Crystal; Space group; Case; Theory; Remark; Result
C3H12BiCl3N6S3; #9; -; r2SCAN+rVV10; -; "per-atom electron population of the occupied Cl(3p) states 5.6; occupied Cl 3p band centre relative to the VBM -1.85 eV"
Mo2Cr3B2; #12; -; r2SCAN; -; "average QTAIM atomic volume of Mo 13.5 Å3; average QTAIM atomic volume of Cr 10.7 Å3; average QTAIM atomic volume of B 8.8 Å3"
Nb2RuSi2; #127; Ru-99 Mossbauer data; r2SCAN; -; "Ru IS vs. Ru metal -0.24 mm/s; signed quadrupole coupling constant (QCC) of Ru -0.05 mm/s; V_zz at the Ru nucleus -0.65 ×10²¹ V/m²; Ru quadrupolar asymmetry parameter η_Q 0.00"
La2Pt3Al4Si2; #65; -; r2SCAN; metallic, and in good metals electrons carry most of the heat; "B/G 2.43; longitudinal sound velocity v_L 4.82 km/s; shear sound velocity 2.49 km/s; average elastic wave velocity v_m 2.79 km/s; Θ_D 308 K; minimal lattice thermal conductivity (k_min) 0.75 W m-1 K-1"